Q: What does r²SCAN give for a neutral missing S atom (4-fold site) in MgMnBi2S4Cl2 in No. 12 (30-atom simulation cell, with respect to the elemental phases) (remark: not the ground state)?
A: The formation energy E_f is 2.28 eV.

Task: estimate the r²SCAN result for a neutral Sb-on-Sc antisite (10-fold site) in Sc2Ni2BiSb in R3m (24-atom cell, from the pure elements).
Answer: formation energy E_f 3.40 eV

Q: What does HSE give for a neutral H interstitial in Na2Nb2Se3S in P3m1 (32-atom cell, from the pure elements) (remark: doubtful: it includes the strain energy of another functional's geometry)?
A: The formation energy E_f is 0.93 eV.

Q: What does r²SCAN give for a neutral In interstitial in Ir4InSe8 in No. 119 (26-atom simulation cell, with respect to the elemental phases)?
A: The formation energy E_f is -0.64 eV.